Calculated properties

low-density a-InGaZnO4 (ρ = 4.75 g/cm³), H atom (of a hydroxyl; nearest O at 0.976 and 3.00 Å; its O has Zn at 1.98 Å (which has 4 O), Zn at 2.10 Å (3 O), In at 2.44 Å (5 O); H at 1.71 Å) at two interstitial H from a split H2 (charge 0; as one H on metal and a hydroxyl; the metals nearest to either H are In at 1.7 Å, Zn at 2.4 Å, Zn at 2.4 Å, In at 2.8 Å and Zn at 3.4 Å) by LAK on r²SCAN geometries (remark: such values missed their lab check, which had only other elements; a learned potential made the glass; the structure isn't a minimum in HSE06) => ²H quadrupolar coupling constant (C_Q) 0.268 MHz, electric-field-gradient (EFG) asymmetry η 0.04
amorphous In-Ga oxide (In:Ga = 1:5), H atom (neighbours Ga at 1.55 Å (which has 3 O); nearest O at 2.79 and 2.81 Å) at an O vacancy holding one H (charge +1; as H on metal; the missing O was bonded to 3 Ga; nearest metals Ga at 1.9 Å, Ga at 2.1 Å, Ga at 2.4 Å, Ga at 3.4 Å and Ga at 3.6 Å) by r²SCAN (remark: such values missed their lab check, which had only other elements; a learned potential made the glass; includes a lasting rearrangement of the glass) => ²H quadrupolar coupling constant (C_Q) 0.083 MHz, electric-field-gradient (EFG) asymmetry η 0.04